Task: estimate the ωB97M-V//ωB97X-D3(BJ) result for the gas-phase protolysis MoH2Cp2 + N2H4 → MoH(NH2NH)Cp2 + H2 (remark: this method missed its lab check on transition metals' reaction enthalpies).
Answer: ΔH of reaction at 298 K 51.8 kJ mol⁻¹, Gibbs free energy of reaction at 100 °C and 1 bar 65.8 kJ mol⁻¹, Gibbs free energy of reaction at 200 °C and 1 bar 69.2 kJ mol⁻¹, Gibbs free energy of reaction at 300 °C and 1 bar 72.1 kJ mol⁻¹ and Gibbs free energy of reaction at 400 °C and 1 bar 74.7 kJ mol⁻¹

Task: estimate the rev-vdW-DF2 result for N adlayer on the Ni(111) surface (slab area 0.85 × 10⁻¹⁴ cm² per cell).
Answer: WF at 1.2 per nm² 5.48 eV, mean Bader charge per adsorbate at 1.2 per nm² -0.77 e, WF at 4.7 per nm² 5.92 eV, mean Bader charge per adsorbate at 4.7 per nm² -0.75 e, WF at 7.1 per nm² 6.19 eV and mean Bader charge per adsorbate at 7.1 per nm² -0.73 e

Q: What does PBE0-D3(BJ) give for the gas-phase reaction SnMe3(OiPr) → SnMe3(OH) + propene?
A: The magnitude of the imaginary vibrational frequency at the first-order saddle point is 1600 cm^-1, the r‡(C···H), breaking is 1.527 Å, the r‡(O···C), breaking is 1.728 Å and the dTS(O-H), forming bond is 1.149 Å.

Task: estimate the RPBE//r²SCAN+rVV10 result for the reaction Zr* + 4 F* + 3 Al(CH3)3(g) → ZrF(CH3)3(g) + 3 AlF(CH3)2(g) at the added Zr atom (originally bonded to 6 F) on β-ZrF4(100) with one added ZrF4 unit (1.54 nm² cell) (remark: r2SCAN+rVV10 missed its lab check on which materials etch).
Answer: net reaction energy per atom removed 0.87 eV

Q: What does HSE06 + Boltzmann transport with a constant mean free path give for CsHg2 in Imma (r2SCAN structure, axes a < b < c) (remark: not checked against measurements)?
A: The transverse orbital magnetoresistance Δρ/ρ at Bλ = 100 T nm (averaged over three axes) is 2.5 %, the transverse orbital magnetoresistance Δρ/ρ at Bλ = 1000 T nm (averaged over three axes) is 51 %, the longitudinal Lorentz-force magnetoresistance Δρ/ρ0 (three-axis mean, B × mean free path = 100 T nm) is 1.5 % and the longitudinal Lorentz-force magnetoresistance Δρ/ρ0 (three-axis mean, B × mean free path = 1000 T nm) is 26 %.

Task: estimate the DFT (r2SCAN) result for an O atom (bonded to 3 In and 1 Ga; 3.26 Å from the defect) at interstitial H (charge +1; as a hydroxyl; nearest metals In at 2.5 Å, In at 2.7 Å, In at 2.8 Å, Zn at 2.8 Å and In at 2.9 Å) in amorphous In-Ga-Zn oxide (In:Ga:Zn = 2:1:2) (remark: such values missed their lab check; a learned potential made the glass; includes a lasting rearrangement of the glass).
Answer: C_Q(¹⁷O) 3.19 MHz and asymmetry parameter η of the electric field gradient tensor 0.40

Q: What does scalar-relativistic PBE0 give for a single gas-phase pair of neutral Ne and Ta atoms (lowest electronic state found, relative to the separated-atom limit) (remark: not checked against measurements)?
A: The pair potential V(r) at r = 0.25 Å is 6976.7 eV, the pair potential V(r) at r = 0.3 Å is 4489.0 eV, the pair potential V(r) at r = 0.35 Å is 2974.2 eV, the pair potential V(r) at r = 0.4 Å is 2048.7 eV, the pair potential V(r) at r = 0.45 Å is 1458.0 eV and the pair potential V(r) at r = 0.5 Å is 1060.0 eV.

Task: estimate the scalar-relativistic r²SCAN result for a single gas-phase pair of neutral Nb and Te atoms (Φ = V/VC, with VC the bare-nucleus Coulomb repulsion, lowest electronic state found) (remark: not checked against measurements).
Answer: screening function χ at an internuclear separation of 2.4 Å -0.000294

Q: What does DFT (r2SCAN) give for Mg migration by the interstitial mechanism in zinc-blende InP in F-43m (path: the lowest for long-range travel, charge +2) (remark: this method missed its lab check)?
A: The migration volume (positive if pressure raises the barrier) is 2.0 Å^3, the strain derivative of the migration barrier for biaxial strain in the (001) plane (tensile positive) is -8 meV/%, the min. dE_m/dε over orientations (uniaxial stress ∥ [110], tensile ε > 0) is -14 meV/% and the max. dE_m/dε over orientations (uniaxial stress ∥ [110], tensile ε > 0) is 7 meV/%.

Q: What does r²SCAN + T-matrix and Boltzmann transport give for Ni substituting for Sn in rutile SnO2 in P42/mnm (isotropic average, with 1e20 neutral defects per cm³) (remark: this method missed its lab check)?
A: The lattice thermal conductivity (LTC) at T = 200 K is 60.2 W/mK, the lattice thermal conductivity (LTC) at T = 400 K is 28.7 W/mK and the lattice thermal conductivity (LTC) at T = 600 K is 18.9 W/mK.

Task: estimate the hybrid DFT (HSE06) result for C substituting for Al neighboring an Al-site vacancy in sapphire (Al2O3) (charge -1, spin 1/2, about C1 symmetry, nucleus: O with 3 Al at 1.77 to 1.86 Å, 3.14 Å from the atom with the most spin).
Answer: p-orbital spin population in the atom's PAW sphere 0.017 electrons

Q: What does r²SCAN+rVV10 give for the reaction Zn* + TiF4(g) → [1 Ti in Zn's place, with 2 F adsorbed]* + ZnF2(g) at a top Zn atom (originally bonded to 3 O) on bare wurtzite ZnO(10-10) (1.34 nm² cell) (remark: not checked against measurements)?
A: The reaction energy of the conversion is 0.06 eV.

Task: estimate the HSE06 ΔSCF result for an O atom (bonded to 2 Si at 1.61 to 1.68 Å with an angle of 139°; 1.6 Å from the defect's centre; 0.2 Å into the Si0.75Ge0.25 from the Si0.75Ge0.25/SiO2 interface at the channel's upper face) at a Si dangling bond (backed by one Ge, one O and one Si) (charge +1; 0.9 Å into the Si0.75Ge0.25 from the Si0.75Ge0.25/SiO2 interface at the channel's upper face) in a stack of HfO2/SiO2 on Si0.75Ge0.25(001) strained to Si (remark: atoms' shifts narrowly missed their lab check; one small model of the interface; the alloy is an ordered stand-in).
Answer: O 1s binding energy shift with respect to the same atom without the defect 0.66 eV

Q: What does scalar-relativistic r²SCAN give for an isolated pair of neutral Si and Ga atoms (lowest electronic state found)?
A: The energy of the highest occupied orbital at an internuclear distance of 0.2 Å is -4.00 eV, the energy of the highest occupied orbital at an internuclear distance of 0.25 Å is -3.68 eV, the energy of the highest occupied orbital at an internuclear distance of 0.3 Å is -2.87 eV, the energy of the highest occupied orbital at an internuclear distance of 0.35 Å is -1.77 eV, the energy of the highest occupied orbital at an internuclear distance of 0.4 Å is -2.25 eV and the energy of the highest occupied orbital at an internuclear distance of 0.45 Å is -2.50 eV.

Task: estimate the PBE0-D3(BJ)//ωB97X-D3(BJ) result for gaseous CF3CH2CF3 (name: 1,1,1,3,3,3-hexafluoropropane) (remark: not checked against measurements; the ion is at best metastable).
Answer: adiabatic electron affinity (rearranged anion) -0.40 eV and vertical detachment energy of the rearranged anion 3.38 eV

Task: estimate the PBEsol ΔSCF on r²SCAN geometries result for a Hf atom (bonded to 6 O at 2.02 to 2.22 Å and 1 N at 2.59 Å; bonded to the added O; 2.6 Å into the monoclinic HfO2(010) from the electrode's outer plane) at interstitial O (2.1 Å into the monoclinic HfO2(010) from the electrode's outer plane) in a stack of TiN(001)/m-HfO2(010)/TiN(001) stack (remark: atoms' shifts narrowly missed their lab check; one small model of the interface; the stack has a lower, rebuilt form; includes a wider rearrangement of the stack; atoms move off their sites; a final state screened by an electron from the metal, up to 1 eV under the poorly screened one; the oxide's binding energies are probably too high).
Answer: shift in Hf 4f core-electron binding energy (CEBE) on going from HfF4 gas (vacuum-level zero) to the solid (Fermi-level zero) -8.13 eV

Q: What does ωB97M-V//ωB97X-D3(BJ) give for gas-phase NH3 activation by Pt(CH2CHCH2)2 through oxidative addition to yield PtH(CH2CHCH2)2(NH2)?
A: The κ_Eck at 100 °C for the highest-lying TS is 1.4, the κ_Eck at 200 °C for the highest-lying TS is 1.2, the κ_Eck at 300 °C for the highest-lying TS is 1.1 and the κ_Eck at 400 °C for the highest-lying TS is 1.1.

Q: What does r²SCAN-D4//ωB97X-D3(BJ) give for the gas-phase reaction WCl5 + Si(OCH3)(OSiH3)3 → W(OSi(OSiH3)3)Cl4 + CH3Cl (second reactant: a molecular model of a methoxy group; surface modeled: silica) (remark: not checked against measurements; strong spin-orbit coupling is left out)?
A: The transition-state enthalpy at 298 K (relative to the separated reactants, doublet path, step 1 of 2) is 29.6 kJ/mol.

Q: What does scalar-relativistic ωB97M-V give for a single gas-phase pair of neutral Ir and Pt atoms (lowest electronic state found, relative to the separated-atom limit) (remark: not checked against measurements)?
A: The pair potential V(r) at r = 1 Å is 317.8 eV.

Task: estimate the optB88-vdW//rev-vdW-DF2 result for the reaction CHCHCHCHC* + O* → CCHCHCHC* + OH* on Ir(211) (remark: not checked against measurements).
Answer: energy of reaction with all species adsorbed separately 0.08 eV

Task: estimate the ωB97X-D3(BJ) result for gaseous TaF5(py) (name: pentafluoro(pyridine)tantalum).
Answer: shortest center-to-ligand Ta-F distance 1.863 Å, longest Ta–F distance from the central atom to a ligand 1.891 Å, r(Ta-N) 2.296 Å, smallest F–Ta–F bond angle 88 °, largest F–Ta–F bond angle 165 ° and smallest F–Ta–N bond angle 82 °

Q: What does PBEsol ΔSCF on r²SCAN+rVV10 geometries give for an O atom (bonded to C, and to Al of the surface) of intact adsorbed acetic acid on clean Al(111) (surface coverage 0.91 nm⁻²) (remark: not checked against measurements)?
A: The O 1s binding energy shift relative to O bonded to C in gas-phase AcOH (work function of the adsorbate-free surface added) is -2.91 eV.

Q: What does HSE06+rVV10 on r²SCAN+rVV10 geometries give for individual Rh atom on a free-standing 1H-WS2 membrane with a single-atom W vacancy (adsorption site, 80-atom periodic sheet)?
A: The HOMO energy relative to the vacuum level on the atom's side is -5.53 eV and the ε_LUMO relative to E_vac on the atom's side is -4.77 eV.

Q: What does r²SCAN with HSE06 band edges give for P substituting for Zr in hafnium zirconium oxide HfZrO4 in Cmmm (remark: this method missed its lab check)?
A: The q_max (stable charge states) is 1 e and the lowest thermodynamically stable charge state is -1 e.